At the HISS level, a Ge dangling bond (backed by three O) after H addition, near the GeO2/Ge(001) interface (z = 3.6 Å into amorphous GeO2, with z = 0 at interface 2) (remark: one site in one model; shallow levels aren't counted; a lower structure may be missing) shows a charge state stable for all Fermi levels in the Ge band gap of 0.00 e.

According to r2SCAN, a near-interface Si vacancy at pseudomorphic Ge on Si(001) (d = 7.5 Å into Si from interface 1, 4 bonded Si neighbours) (remark: one site in one model; shallow levels aren't counted) has a charge state stable for all Fermi levels in the Ge band gap of -2 e.